Computed values

Q: What does r²SCAN give for Si on Ga's site with added H near the interface of pseudomorphic Al0.25Ga0.75N on GaN(0001) (distance from interface 1 3.6 Å, within GaN, (0001) Ga-face in contact with Al0.25Ga0.75N) (remark: one site in one model; the passivant doesn't stay bonded at the defect; not checked against measurements)?
A: The Eb,H (positive if bound) w.r.t. interstitial H 5.3 Å into GaN at EF = EV(GaN) is -0.31 eV and the energy gained by moving H from an interstitial site 5.3 Å into GaN to the bound site, EF at the gap centre of GaN is -0.31 eV.